DFT results

| formula | space group | functional | remark | average electron effective mass [m_0] |
|---|---|---|---|---|
| IrAsTe | Pmn21 | LAK | doubtful: the gap is so narrow that the bands may be inverted | 0.38 |